Simulation summary

SevenNet-l3i5 (machine-learned potential) gives the (0001) facet of Nb3Te4 (P63/m) (thickness t = 3.6 Å) a surface formation energy of 0.37 J/m^2.
PBEsol gives the (11-20) surface of Pt2SSeTe2 (P3m1) (7.8 Å film) a surface formation energy of 1.01 J/m^2.
PBE gives the (10-10) facet of HfC (P63mc) (thickness t = 9.8 Å) (remark: doubtful: it includes the strain energy of another functional's geometry) a surface formation energy of 1.99 J/m^2. Experiment gives HfC (phase not stated) a mean surface energy of 1.825 J/m² (1773 K, multiphase equilibrium).
PET-MAD-S 1.6 (machine-learned potential) predicts that the (11-20) surface of InGaBAs3 (P3m1) (7.9 Å film) has a surface formation energy of 0.39 J/m^2.
LDA predicts that the (11-20) facet of GaAlPSb (R3m) (thickness t = 4.1 Å) (remark: doubtful: it includes the strain energy of another functional's geometry) has a surface formation energy of 0.57 J/m^2.
PET-OMat-S (machine-learned potential) gives the (010) facet of W2Mo (Fmmm) (thickness t = 11.1 Å) a surface formation energy of 3.06 J/m^2.
SevenNet-0 (machine-learned potential) gives the (11-20) facet of MgZnO2 (R3m) (thickness t = 4.9 Å) a surface formation energy of 1.15 J/m^2.
r2SCAN gives the (001) surface of W2MoSi6 (C2/m) (4.5 Å film) a surface formation energy of 2.57 J/m^2.